- reaction Hf(MeCp)2* → Hf(cyclo[C(CH2)CHCHCHCH])(MeCp)* + H* on Si-terminated HfSi(210) (axes b < c < a): harmonic transition-state theory on RPBE//rev-vdW-DF2 (remark: an adsorbate's ring lies on the surface, and has nearly left its metal; the barrier may be too low, as DFT didn't follow the whole path) log10 kb (s⁻¹ per site, unit coverages) at 300 °C 6.6